According to DD-r2SCAN, Ga on Si's site next to Ga on Si's site in diamond cubic Si (space group Fd-3m) (in its lowest form at each charge) has an E(-1/0) - E_VBM of 0.44 eV, a linear pressure coefficient of ε(0/-1) − E_VBM of -14 meV/GPa and a pressure coefficient of EC − ε(0/-1) of -3 meV/GPa.